DFT results

Q: What does harmonic transition-state theory on rev-vdW-DF2 give for the reaction cyclo[CH2CH2CH2CH2CHCH]* → cyclo[CH2CH2CH2CHCHCH]* + H* on Si-terminated tetragonal MoSi2(112) (remark: this method missed its lab check on barriers)?
A: The log₁₀ of the forward rate constant k_f (s⁻¹) at 200 °C is 6.7, the log₁₀ of the forward rate constant k_f (s⁻¹) at 300 °C is 8.0, the log₁₀ of the forward rate constant k_f (s⁻¹) at 400 °C is 8.8, the common logarithm of the rate constant of the back reaction in s⁻¹ per site, at 300 °C and unit coverages is 5.8 and the log10 of the reaction probability per gas-surface collision at 300 °C is -0.1.

Task: estimate the harmonic transition-state theory on rev-vdW-DF2 result for the Langmuir–Hinshelwood step acac(a) + NH3(a) → Hacac(a) + NH2(a) over Rh(211) (Hacac: acetylacetone (enol), acac: acetylacetonate) (remark: this method missed its lab check on barriers; a lower minimum lies just before the saddle).
Answer: log10 of the forward rate constant in s⁻¹ at 200 °C, per site at unit coverages 2.5, log10 of the forward rate constant in s⁻¹ at 300 °C, per site at unit coverages 4.0 and log10 of the forward rate constant in s⁻¹ at 400 °C, per site at unit coverages 5.1

Task: estimate the harmonic transition-state theory on optB88-vdW//rev-vdW-DF2 result for Al(CH3)2ClF* → Al(CH3)2Cl* + F* on the Al-terminated Al3Ta(110) surface (remark: the same calculation in rev-vdW-DF2 missed its lab check on barriers; the barrier may be too low, as DFT didn't follow the whole path).
Answer: log₁₀ of the forward rate constant k_f (s⁻¹) at 200 °C 1.1, log₁₀ of the forward rate constant k_f (s⁻¹) at 300 °C 3.1, log₁₀ of the forward rate constant k_f (s⁻¹) at 400 °C 4.5 and common logarithm of the rate constant of the back reaction in s⁻¹ per site, at 300 °C and unit coverages 7.1

Task: estimate the harmonic transition-state theory on rev-vdW-DF2 result for the reaction TaI3* → TaI2* + I* on Si-terminated TaSi2(10-12) (remark: this method missed its lab check on barriers; the surface itself rearranges).
Answer: log₁₀ of the forward rate constant k_f (s⁻¹) at 200 °C 11.0, log₁₀ of the forward rate constant k_f (s⁻¹) at 300 °C 11.3, log₁₀ of the forward rate constant k_f (s⁻¹) at 400 °C 11.5 and common logarithm of the rate constant of the back reaction in s⁻¹ per site, at 300 °C and unit coverages 9.7